Simulation summary

According to r2SCAN+rVV10, the clean Cu(111) surface after uptake of 13.7 N atoms/nm² (0.66 nm² cell) (remark: a rebuilt layer, which a real surface needn't reach) has a Bader charge before modification (mean), lifted surface Cu bonded to 2 added N of -0.01 e, a post-modification mean Bader charge, lifted surface Cu bonded to 2 added N of 0.57 e, an average length of the intact Cu–Cu back bonds before surface modification, for a lifted surface Cu that binds 2 added N of 2.512 Å and an average length of the intact Cu–Cu back bonds after surface modification, for a lifted surface Cu bonded to 2 added N of 2.665 Å. According to CCSD(T)//ωB97X-D3(BJ), the gas-phase silylation reaction PtCl2(CO)2 + SiH4 → Pt(SiH3)Cl(CO)2 + HCl (remark: not checked against measurements; its basis overbinds saddles with such heavy atoms, so the barrier is probably too low) has an enthalpy of the singlet transition state for step 1 of 2 relative to the separated reactants at 298 K of 106.4 kJ/mol. At the r2SCAN+rVV10 level, Ni_4/1T-HfS2 (monolayer) (remark: this method missed its lab check; reactions weren't searched for, so a lower one may exist) shows an energy difference E(surface bonds broken) − E(lowest intact form) of 0.16 eV. At the rev-vdW-DF2 level, atomic Cl on the Si-terminated NiSi2(111) surface (2.0 Cl atoms/nm², most stable site) shows a Δr_max (host atoms) of 0.03 Å and a deformation energy E_def of the host lattice of 0.03 eV. According to r2SCAN-D4//ωB97X-D3(BJ), the pre-reaction complex of the gas-phase reaction HF + Si(OCH3)(OSiH3)3 → Si(OH)(OSiH3)3 + CH3F (singlet; second reactant: a molecular model of a methoxy group; surface modeled: silica) (remark: not checked against measurements) has a H − H(separated reactants) at 298 K of -36.5 kJ/mol. According to HSE06 hybrid DFT, hydrogen at an interstitial site (H_i) in HfO2 (space group Pca21, orthorhombic) (charge 0, spin 1/2, about C1 symmetry, nucleus: O with 1 H at 1.05 Å and 3 Hf at 2.12 to 2.32 Å, 1.05 Å from the atom with the most spin) (remark: this charge is never the stable one; the electron may be partly the host's own) has a ¹⁷O A-tensor eigenvalue of smallest magnitude of -96.3 MHz, a ¹⁷O principal hyperfine coupling constant (middle by magnitude) of -96.8 MHz, a largest-magnitude principal value of the ¹⁷O hyperfine tensor of -148 MHz and a core contribution to the ¹⁷O Fermi contact term of 12.8 MHz. At the r2SCAN+rVV10 level, AlN (wurtzite), In content 4.17% of cation sites (stress-free, one quasi-random Al46In2N48 cell) shows an average Bader charge of Al of 2.50 e, an average Bader charge of In of 1.55 e and an average Bader charge of N of -2.46 e. According to ωB97M-V/SMD//B3LYP-D4 with no outer waters, aqueous [Zr(HPO4)(OH)3(H2O)2]⁻ (distorted octahedral, singlet, ligand bound by 1 phosphoryl O, protonated at phosphoryl O; ligand, in any protonation state: phosphate) has a Wiberg bond order from Zr to the ligand's phosphoryl O of 0.57, a minimum Zr–OH Wiberg bond order of 0.81, a max. WBI(Zr–OH) of 0.85, a smallest Wiberg bond order among the Zr–OH2 bonds of 0.28 and a highest WBI among the Zr–H2O bonds of 0.29. At the rev-vdW-DF2//r2SCAN+rVV10 level, the reaction Si-H* + SiH2Cl2 → Si-SiH2Cl* + HCl (ligand exchange on a hydrogen-ended surface) on Si0.5Ge0.5(100)-(2×1), with one H on each dimer atom (1.22 nm² cell) (remark: not checked against measurements; one random arrangement of the alloy) shows a transition-state energy relative to the adsorbed state of 1.72 eV, a transition-state energy relative to the separated reactants of 1.45 eV, a reverse activation energy from the adsorbed products of 1.04 eV and an Ea,overall incl. desorption (largest energy increase from any state to a later one) of 1.72 eV. According to transition-state theory on rev-vdW-DF2//r2SCAN+rVV10, the etch step (*Ge)2(*GeH)GeH + MeOH(g) → (*Ge)2(*GeH)Ge(OCH3) + H2(g) (MeOH replacing H) on H-terminated Ge(100)-(2×1) (one H per dimer atom) (1.28 nm² cell) (remark: r2SCAN+rVV10 missed its lab check on barriers) has a log10 of the reaction rate per free site in s⁻¹ from the gas phase at 1 Torr and 25 °C of -17.8, a log10 of the reaction rate per free site in s⁻¹ from the gas phase at 1 Torr and 250 °C of -9.3, a log10 of the reaction rate per free site in s⁻¹ from the gas phase at 1 Torr and 600 °C of -4.7, a log₁₀[k(25 °C)/s⁻¹] for reaction from the adsorbed complex of -12.3, a log₁₀[k(250 °C)/s⁻¹] for reaction from the adsorbed complex of -2.2 and a log₁₀[k(600 °C)/s⁻¹] for reaction from the adsorbed complex of 3.2. At the r2SCAN meta-GGA level, a Ga atom (with a share of the trapped electrons; neighbours O at 1.82, 1.85 and 1.87 Å; nearest metal In at 2.62 Å; 1.87 Å from the defect) at an O vacancy (charge 0; the missing O was bonded to 2 In and 1 Ga; nearest metals Ga at 1.9 Å, In at 1.9 Å, In at 2.4 Å, Zn at 3.3 Å and Zn at 3.4 Å) in low-density a-InGaZnO4 model with ρ = 4.75 g·cm⁻³ (remark: such values missed their lab check; a learned potential made the glass; the structure isn't a minimum in HSE06) shows a gallium-71 quadrupolar coupling C_Q of 11.8 MHz and an electric field gradient asymmetry parameter of 0.63. According to transition-state theory on ωB97M(2)//PBE0-D3(BJ), the gas-phase reaction BH3 + H2S → BH2(SH) + H2 (remark: not checked against measurements; the barrier from the reactants' complex may be much higher) has a log10 of the rate per molecule in s⁻¹ at a co-reactant partial pressure of 100 Pa and 200 °C of 1.0, a log10 of the rate per molecule in s⁻¹ at a co-reactant partial pressure of 100 Pa and 300 °C of 1.4 and a log10 of the rate per molecule in s⁻¹ at a co-reactant partial pressure of 100 Pa and 400 °C of 1.7.